| compound | space group | case | method | remark | result |
|---|---|---|---|---|---|
| intermetallic MgSc3Ru2 | #123 | (110) surface plane, 4.5 Å thick layer | HISS | doubtful | density of states within about 0.2 eV of the Fermi energy 0.636 states/eV per atom |
| intermetallic TiTaFeCo | #216 | - | DFT-PBEsol | - | lowest Γ-point phonon frequency excluding acoustic modes (imaginary reported as negative) 194.8 cm-1 |